Formula, Space group, Theory, Remark, Total energy with respect to the P213 structure [meV/atom]
RuGe, No. 62, CHGNet 0.3.0 (machine-learned potential), -, 12.70
TaGe, No. 216, revTPSS, doubtful: it includes the strain energy of another functional's geometry, 1583